Simulation summary

Compound & Space group & Method & Spin splitting between the valence band edges [eV] & Opposite-spin CBM relative to the overall CBM [eV] \\
\hline
Y$_{7}$FeI$_{12}$ & R$\bar{3}$, rhombohedral & r2SCAN+rVV10 & 0.19 & 0.05 \\
KZnNpS3 & Cmcm & r2SCAN+rVV10 & 2.29 & 0.30 \\